Calculations on Cu2InGaO4 (space group P-3m1) with DFT (PBEsol) (remark: doubtful) yield a bulk elastic modulus of 156 GPa.